In2TeSe2 [P61] by r2SCAN+rVV10 -> heat of formation -0.56 eV atom⁻¹